{"compound": "rhombohedral Al4C3", "system": "+1.5% biaxial strain in the (0001) plane", "method": "PBE", "remark": "doubtful", "CBM effective mass [mₑ]": 0.35}
{"compound": "NbTaNa2O6", "space_group": "P4/mmm", "method": "r2SCAN", "remark": "doubtful", "CBM effective mass [mₑ]": 0.43}
{"compound": "ordered W0.5Mo0.5S2", "system": "freestanding sheet, +1% uniaxial strain in its plane, at right angles to a shortest lattice vector", "method": "PBE", "CBM effective mass [mₑ]": 0.38}
{"compound": "SnO2", "space_group": "P3_221", "method": "r2SCAN", "CBM effective mass [mₑ]": 0.37, "expt.": "SnO2 (P42/mnm): electron mass 0.3 m_e (density-of-states)"}
{"compound": "TiSi2O6", "space_group": "C2", "system": "+1.6% uniaxial strain along [010]", "method": "PBEsol", "remark": "doubtful", "CBM effective mass [mₑ]": 5.00}
{"compound": "ZnSiO3", "space_group": "R32", "method": "LDA", "CBM effective mass [mₑ]": 0.34}
{"compound": "In2SiGeO7", "space_group": "Cm", "method": "PBEsol", "CBM effective mass [mₑ]": 0.30}
{"compound": "BiIn3O6", "space_group": "R3", "system": "+1.2% biaxial strain in the (11-20) plane", "method": "PBE", "CBM effective mass [mₑ]": 0.94}
{"compound": "SnHfSr2O6", "space_group": "I4/m", "method": "r2SCAN", "CBM effective mass [mₑ]": 0.39}
{"compound": "GeSi2", "space_group": "C2/m", "method": "PBE", "remark": "doubtful", "CBM effective mass [mₑ]": 0.19}
{"compound": "Cs3HI2", "space_group": "P4/mmm", "method": "PBE+D3(BJ)", "remark": "doubtful", "CBM effective mass [mₑ]": 0.78}
{"compound": "Ge4SnSiN8", "space_group": "R3m", "system": "+1% biaxial strain in the (0001) plane", "method": "PBEsol", "CBM effective mass [mₑ]": 0.46}
{"compound": "Zr3SrBa2O9", "space_group": "Cmmm", "method": "LDA", "CBM effective mass [mₑ]": 0.48}
{"compound": "ZrMg2GeO6", "space_group": "R3", "method": "AM05", "CBM effective mass [mₑ]": 0.70}
{"compound": "KScTi2O6", "space_group": "Pmm2", "method": "r2SCAN", "remark": "doubtful", "CBM effective mass [mₑ]": 1.46}
{"compound": "LiKH2S2", "space_group": "P-4m2", "method": "r2SCAN", "CBM effective mass [mₑ]": 0.50}